First-principles data

* a-SiO<sub>2</sub> with a surface OH coverage of 4.1 per nm², trimethoxy(phenyl)silane adsorbed, supercell area of 1.45 nm²: transition-state theory on ωB97M-V//r2SCAN+rVV10 (remark: not checked against measurements; one patch of a glass that a learned potential made; the slab has a lower form) k<sub>B</sub> T² d ln k<sub>des</sub>/dT for molecular desorption at 250 °C 1.42 eV, log10[k<sub>des</sub>,mol (s⁻¹)] at 150 °C 3.1, log10[k<sub>des</sub>,mol (s⁻¹)] at 250 °C 6.3, log10[k<sub>des</sub>,mol (s⁻¹)] at 350 °C 8.5, log10[k<sub>des</sub>,mol (s⁻¹)] at 450 °C 10.1
* bare (0001) face of ruthenium, (2,4-dimethylpentadienyl)(ethylcyclopentadienyl)ruthenium adsorbed on a full inhibitor layer of aniline (bound by aniline → C6H6N* + ½ H2; 1.9 per nm²), supercell area of 1.57 nm²: transition-state theory on rev-vdW-DF2//r2SCAN+rVV10 (remark: not checked against measurements; with estimated vibrations) k<sub>B</sub> T² d ln k<sub>des</sub>/dT for molecular desorption at 250 °C 0.78 eV, log10[k<sub>des</sub>,mol (s⁻¹)] at 150 °C 9.5, log10[k<sub>des</sub>,mol (s⁻¹)] at 250 °C 11.3, log10[k<sub>des</sub>,mol (s⁻¹)] at 350 °C 12.5
* β-Si<sub>3</sub>N<sub>4</sub>(0001) with 6.0 OH/nm² and 6.0 NH/nm², bis(cyclopentadienyl)dimethylhafnium adsorbed, supercell area of 1.50 nm²: transition-state theory on ωB97M-V//r2SCAN+rVV10 (remark: not checked against measurements; the slab has a lower form) k<sub>B</sub> T² d ln k<sub>des</sub>/dT for molecular desorption at 250 °C 0.65 eV, log10[k<sub>des</sub>,mol (s⁻¹)] at 150 °C 9.8, log10[k<sub>des</sub>,mol (s⁻¹)] at 250 °C 11.3, log10[k<sub>des</sub>,mol (s⁻¹)] at 350 °C 12.3, log10[k<sub>des</sub>,mol (s⁻¹)] at 450 °C 13.0
* Cu(100), with half a layer of Cl in fourfold hollows (c(2×2)), (dimethylamino)trimethylsilane adsorbed, supercell area of 1.01 nm²: transition-state theory on optB88-vdW//r2SCAN+rVV10 (remark: not checked against measurements) k<sub>B</sub> T² d ln k<sub>des</sub>/dT for molecular desorption at 250 °C 0.66 eV, log10[k<sub>des</sub>,mol (s⁻¹)] at 150 °C 9.1, log10[k<sub>des</sub>,mol (s⁻¹)] at 250 °C 10.6, log10[k<sub>des</sub>,mol (s⁻¹)] at 350 °C 11.6, log10[k<sub>des</sub>,mol (s⁻¹)] at 450 °C 12.3